Simulation summary

| crystal | symmetry | theory | remark | result |
|---|---|---|---|---|
| CrB-type nickel monoboride | - | DFT (r2SCAN) | - | percent change of axes for 1 percent of volume (a) 0.46; percent change of axes for 1 percent of volume (b) 0.24; percent change of axes for 1 percent of volume (c) 0.31 |
| PdGd₂BaO₅ | P4/mbm, No. 127 | DFT (r2SCAN) | - | percent change of axes for 1 percent of volume (a) 0.36; percent change of axes for 1 percent of volume (c) 0.28 |
| V₃Sc₂O₈ | P1̄, No. 2 | r2SCAN+U | - | percent change of axes for 1 percent of volume (a) 0.38; percent change of axes for 1 percent of volume (b) 0.35; percent change of axes for 1 percent of volume (c) 0.27 |
| NbTa₃Li₄O₁₂ | R3, No. 146 | DFT (r2SCAN) | - | percent change of axes for 1 percent of volume (a) 0.38; percent change of axes for 1 percent of volume (c) 0.24 |
| AlGa₂N₃ | Imm2, No. 44 | DFT (r2SCAN) | - | percent change of axes for 1 percent of volume (a) 0.33; percent change of axes for 1 percent of volume (b) 0.33; percent change of axes for 1 percent of volume (c) 0.34 |
| Ru₃ZrBa₄O₁₂ | R3̄m, No. 166 | DFT (r2SCAN) | - | percent change of axes for 1 percent of volume (a) 0.36; percent change of axes for 1 percent of volume (c) 0.27 |
| ordered Cd₀.₈Zn₀.₂O | R3m, No. 160 | DFT (r2SCAN) | - | percent change of axes for 1 percent of volume (a) 0.41; percent change of axes for 1 percent of volume (c) 0.18 |
| CdSiAsP | I212121 | DFT (r2SCAN) | - | percent change of axes for 1 percent of volume (a) 0.32; percent change of axes for 1 percent of volume (b) 0.30; percent change of axes for 1 percent of volume (c) 0.38 |
| Pt₂Mn | I4₁/amd, No. 141 | DFT (r2SCAN) | - | percent change of axes for 1 percent of volume (a) 0.32; percent change of axes for 1 percent of volume (c) 0.35 |
| InMgF₅ | C2/c, No. 15 | DFT (r2SCAN) | - | percent change of axes for 1 percent of volume (a) 0.34; percent change of axes for 1 percent of volume (b) 0.34; percent change of axes for 1 percent of volume (c) 0.36 |
| InSc₂ | P6₃/mmc, No. 194 | DFT (r2SCAN) | In frozen waves, with the same functional and other k-points, the mode nearest to the one at 104 cm⁻¹ lies at 90, so that frequency is doubtful | percent change of axes for 1 percent of volume (a) 0.31; percent change of axes for 1 percent of volume (c) 0.38 |
| ScSe₃ | Cmcm, No. 63 | r2SCAN+rVV10 | - | percent change of axes for 1 percent of volume (a) 0.18; percent change of axes for 1 percent of volume (b) 0.65; percent change of axes for 1 percent of volume (c) 0.17 |
| WSc₂O₆ | P4₂/mnm, No. 136 | DFT (r2SCAN) | - | percent change of axes for 1 percent of volume (a) 0.38; percent change of axes for 1 percent of volume (c) 0.23 |
| Ni3N | P6322 | DFT (r2SCAN) | - | percent change of axes for 1 percent of volume (a) 0.34; percent change of axes for 1 percent of volume (c) 0.33 |
| Ba(OH)I·4H2O | P-1 | r2SCAN+rVV10 | - | percent change of axes for 1 percent of volume (a) 0.27; percent change of axes for 1 percent of volume (b) 0.45; percent change of axes for 1 percent of volume (c) 0.26 |
| Al₃HoC₃ | P6₃/mmc, No. 194 | DFT (r2SCAN) | In frozen waves, with the same functional and other k-points, the mode nearest to the one at 13i cm⁻¹ lies at 5, so that frequency is doubtful | percent change of axes for 1 percent of volume (a) 0.32; percent change of axes for 1 percent of volume (c) 0.37 |